Task: estimate the r2SCAN+rVV10 result for the band of the antisymmetric C-H stretch of CH3 bonded to O (4 modes per cell) at the reacting site after the step O-H* + SiPh(OMe)3 → O-SiPh(OMe)2* + MeOH on amorphous SiO2 surface carrying 4.1 × 10¹⁴ OH/cm² (slab model with a cell area of 1.5 nm²) (remark: not checked against measurements; one small patch, and a learned potential made the glass; the product may have lower forms).
Answer: infrared band strength per cell for out-of-plane polarisation 28 km/mol

Q: What does DFT-PBEsol give for the band of the C-H stretch of CH2 bonded to C and N (the higher in wavenumber of 2 such; 2 modes per cell) at the reacting site after the step N-H* + Hf(NEtMe)4 → N-Hf(NEtMe)3* + HNEtMe on β-Si3N4(0001) with NH2 and NH coverages of 6.0 and 6.0 nm⁻² (slab model with a cell area of 1.5 nm²) (remark: not checked against measurements; the product may have lower forms)?
A: The infrared band strength per cell for out-of-plane polarisation is 4.9 km/mol.

Task: estimate the DFT-PBEsol result for the band of the torsion of OH bonded to Ge (the lower in wavenumber of 2 such; one mode per cell) at the reacting site after the step O-H* + Hf(NEtMe)4 → O-Hf(NEtMe)3* + HNEtMe on Ge(100)-(2×1), with one OH and one H on each dimer, and every OH on the same side of the row (1.3 nm² cell) (remark: not checked against measurements; the product may have lower forms; rough, from few k-points).
Answer: in-plane IR intensity per cell (x + y) 100 km/mol

Q: What does DFT-PBEsol give for the band of the O-H stretch of OH bonded to Hf (3 modes per cell) at the reacting site before the step O-H* + HfI4 → O-HfI3* + HI on hydroxylated (-111) surface of monoclinic HfO2 with 2.3 terminal OH/nm² and 2.3 bridging OH/nm² (slab model with a cell area of 1.3 nm²) (remark: not checked against measurements; rough, from few k-points)?
A: The in-plane IR intensity per cell (x + y) is 29 km/mol.

Q: What does DFT-PBEsol give for the band of the bend of SnH bonded to three Si (2 modes per cell) at the reacting site before the step Cl* + H* → HCl(g) (at neighbouring atoms of two dimers in one row (Si-Cl and Sn-H)) on otherwise unpassivated Si(001)-2×1 surface (slab model with a cell area of 2.4 nm²) (remark: not checked against measurements; rough, from few k-points)?
A: The in-plane IR intensity per cell (x + y) is 480 km/mol.

Q: What does r2SCAN+rVV10 give for the band of the bend of SiH bonded to two C and Si (the higher in wavenumber of 2 such; 3 modes per cell) at the reacting site before the step CH3(g) + H* → CH4(g) (at a surface Si atom) on H-covered 3C-SiC(001)-2×1 (slab model with a cell area of 1.5 nm²) (remark: not checked against measurements; less sure, as it couples to atoms that were held)?
A: The infrared band strength per cell for out-of-plane polarisation is 0.6 km/mol.

Task: estimate the rev-vdW-DF2 result for the band of the wag of CH2 bonded to C and N (2 modes per cell) at the reacting site after the step N-H* + Hf(NEtMe)4 → N-Hf(NEtMe)3* + HNEtMe on AlN(10-10) surface with each top-layer Al capped by one NH2 and each top-layer N by one H (slab model with a cell area of 0.9 nm²) (remark: not checked against measurements; the product may have lower forms).
Answer: infrared band strength per cell for out-of-plane polarisation 0.1 km/mol

Task: estimate the rev-vdW-DF2 result for the band of the bend of OH bonded to two Al (the 2nd highest in wavenumber of 3 such; 2 modes per cell) at the reacting site before the step O-H* + SiMe2(NMe2)2 → O-SiMe2(NMe2)* + HNMe2 on hydroxylated (0001) surface of α-Al2O3 at a bridging OH coverage of 15.3 nm⁻² (slab model with a cell area of 1.4 nm²) (remark: not checked against measurements; less sure, as it couples to atoms that were held).
Answer: infrared band strength per cell for out-of-plane polarisation 4.7 km/mol